At the r2SCAN level, a Ga atom (neighbours O at 1.80, 1.81 and 1.86 Å; H at 1.67 Å; nearest metal Zn at 3.05 Å; 1.67 Å from the defect) at an O vacancy holding two H (charge +2; as one H on metal and a hydroxyl; the missing O was bonded to 2 In, 1 Ga and 1 Zn; nearest metals Ga at 1.9 Å, Zn at 2.1 Å, In at 2.3 Å, In at 2.5 Å and Zn at 3.3 Å) in InGaZnO4 (amorphous, quench rate = 3 K/ps) (remark: not checked against measurements; a learned potential made the glass; without the cell's charged background, about 0.2 eV higher per unit of positive charge; with the core hole its sign may differ) shows an initial-state chemical shift of the Ga 1s binding energy from its mean in the defect-free film of 0.69 eV and a ΔEB(Ga 1s, initial state) with respect to the same site in the defect-free cell of 0.88 eV.